First-principles data

## strontium nickel silicide Sr$_{2}$NiSi (C2/m), spin-unpolarized
r²SCAN results
volume per atom: 32.7 Å3/atom

## titanium tin sulfide Ti$_{5}$Sn$_{2}$S$_{12}$ (C2/m)
HSE results
calculated direct band gap: 0.78 eV

## plutonium vanadium oxide PuVO$_{3}$ (Pnma)
r2SCAN+U results
remark: the magnetic order is undecided
net spin moment: 0.00 μB per atom

## Rb3Mn2F9 (C2)
r2SCAN+U+rVV10 results
density: 4.24 g/cc
energy relative to competing phases: 33 meV atom⁻¹

## lithium beryllium fluoride Li$_{2}$BeF$_{4}$ (I-42d)
r²SCAN results
density: 2.39 g/cc
energy relative to competing phases: 7 meV atom⁻¹
energy of cohesion: 4.82 eV atom⁻¹

## EuSeO$_{3}$ (R3c)
r2SCAN+U, with Eu²⁺ and U = 5 eV results
r2SCAN+U bandgap with 4f electrons treated as valence: 2.84 eV

## Mo3S4 (P63/m)
r²SCAN results
heat of formation: -0.73 eV atom⁻¹

## Pb(SeO$_{3}$)$_{2}$ (P2$_{1}$/c)
r²SCAN results
net spin moment: 0.00 μB per atom